Simulation summary

all-amorphous Al2O3-on-In3GaZn2O8 stack, Al atom (bonded to 4 O at 1.78 to 1.89 Å; 1.9 Å from the defect's centre; 2.9 Å into the amorphous Al2O3 from the interface) at an O vacancy (charge 0; 3.3 Å into the amorphous Al2O3 from the interface) in a stack
functional: PBEsol ΔSCF on HSE06 geometries
remark: atoms' shifts narrowly missed their lab check; one small model of the interface; the frozen core made Al's shifts 12% off in test molecules
core-level Al 2p binding-energy shift (relative to the same atom without the defect): -0.50 eV
initial-state part of the Al 2p shift (relative to the same atom without the defect): 0.06 eV
final-state (screening) part of the Al 2p shift (relative to the same atom without the defect): -0.56 eV

nitrogen substituting for oxygen in amorphous indium gallium oxide with In:Ga = 1:5, for E_F at the conduction band minimum and ½N2 and ½O2 reservoirs, at the oxygen site formerly bound to gallium at 1.84, 1.85 and 2.14 Å
functional: DD-PBE0
remark: a learned potential made the glass; not checked against measurements, and a related check on crystals missed; one site in one model
formation energy (charge +1): 5.98 eV
formation energy (charge -1): 3.26 eV

BPSG (Si28B6P4O75 model, Si:B:P = 14:3:2), reaction P-O + H2S → P-SH + H-O of one molecule with one P-O bond, lowest obtained in a survey of bonds of the same type
functional: r2SCAN+rVV10
remark: this method missed its lab check on reaction energies; the glass is a bond-switching model
reaction energy (from the free gas and the empty glass, negative if favourable): -0.10 eV

[Ge(C6H5O)(OH)5]²⁻(aq), octahedral, singlet, ligand bound by 1 phenolic O; ligand, in any protonation state: phenolate
functional: B3LYP-D4/C-PCM with no outer waters
bond length from Ge to the ligand's phenolic O: 1.990 Å
shortest bond length from Ge to hydroxide: 1.902 Å
longest bond length from Ge to hydroxide: 1.919 Å

the reaction Ni(CH2CHCH2)2* → Ni(CH2CHCH2)(CH2CHCH)* + H* on Al-terminated Ni2Al3(10-11)
functional: harmonic transition-state theory on r2SCAN+rVV10//rev-vdW-DF2
remark: the same calculation in rev-vdW-DF2 missed its lab check on barriers
log10 of the forward rate constant in s⁻¹ (200 °C): 5.7
log10 of the forward rate constant in s⁻¹ (300 °C): 6.9
log10 of the forward rate constant in s⁻¹ (400 °C): 7.8
log10 of the backward rate constant in s⁻¹ (300 °C, per site at unit coverages): 0.0
log10 of the reaction probability per collision from the gas (300 °C): 0.0

(111) face of bare platinum, ordered monolayer of the alcohol C8H18O (R-OH → RO* + ½ H2, R = octyl), 4.28 molecules/nm², 2 per cell
functional: rev-vdW-DF2
remark: this kind of calculation missed its lab check; such changes were mostly too negative
change in work function on coating: -1.41 eV

cleavage of CH3CH2OH* into CH3CHOH* and H* on the (111) face of rhodium predosed with 2.5 Me-amd per square nanometre, 1.57 nm² cell, Me-amd: N,N'-dimethylacetamidinate
functional: RPBE//rev-vdW-DF2
remark: it binds differently on the clean surface; the clean surface's cell may differ in width
energy of the transition state less that on the clean surface, both relative to the gas: 0.62 eV

amorphous InGaZnO4 cooled from the melt at 3 K/ps, O atom (bonded to 1 In and 2 Ga; 3.65 Å from the defect) at an O vacancy (charge +2; the missing O was bonded to 2 Ga and 2 Zn; nearest metals Ga at 2.1 Å, Zn at 2.2 Å, Zn at 2.3 Å, Ga at 2.4 Å and In at 3.4 Å)
functional: HSE06 on r2SCAN geometries
remark: such values missed their lab check; a learned potential made the glass
quadrupole coupling C_Q of ¹⁷O: 5.48 MHz

cyclo[CCHCHCHCH] adsorbed on Si-terminated MnP-type RhSi(011) (axes b < a < c) precovered with 15.2 Si per nm², 1.58 nm² surface supercell
functional: rev-vdW-DF2
remark: this method missed its lab check on clean surfaces
formation energy (against CH4(g) and H2(g)): 5.21 eV
change in adsorption energy from the clean surface (positive if weaker): -0.37 eV

amorphous multicomponent oxide with In, Ga and Zn cations in a mole ratio of 3:2:1, Ga atom (bonded to 4 O; 3.97 Å from the defect) at an O vacancy (charge +2; the missing O was bonded to 3 In and 1 Zn; nearest metals In at 2.3 Å, In at 2.3 Å, Zn at 2.5 Å, In at 2.5 Å and Ga at 3.4 Å)
functional: DFT (r2SCAN)
remark: not checked against measurements; a learned potential made the glass; includes a lasting rearrangement of the glass; without the cell's charged background, about 0.2 eV higher per unit of positive charge; with the core hole its sign may differ
initial-state Ga 1s binding-energy shift (relative to its element's mean in the defect-free film): -0.33 eV
initial-state Ga 1s binding-energy shift (relative to the same atom without the defect): -0.23 eV

α-quartz silica, Ga–C defect pair (Ga_{Si}–C_{O}), lowest-energy structure taken separately for each charge
functional: DD-r2SCAN
remark: the pair may not be bound; the supercell may bias an open shell's anisotropy; depends on the cell's size; not checked against measurements
lowest principal value of the elastic dipole (positive if it expands the crystal) (charge -2, Fermi level at the valence band top): -14.5 eV
middle principal value of the elastic dipole (positive if it expands the crystal) (charge -2, Fermi level at the valence band top): 5.5 eV
highest principal value of the elastic dipole (positive if it expands the crystal) (charge -2, Fermi level at the valence band top): 8.4 eV

ZrO2(-111) (monoclinic, fluorinated surface, 18.0 F/nm²), reaction Zr* + 4 F* + 2 NH3(g) → Zr vacancy + ZrF4(NH3)2(g) at a top Zr atom (originally bonded to 6 F; already out on the surface, 6.4 Å from its lattice site), restructured surface, 1.33 nm² supercell
functional: rev-vdW-DF2//r2SCAN+rVV10
remark: not checked against measurements; the last uptake includes an O atom's return to its site; the surface has many rebuilt forms, and lower ones may exist; the surface is metastable, as it has a lower form
overall reaction energy per atom removed: 0.33 eV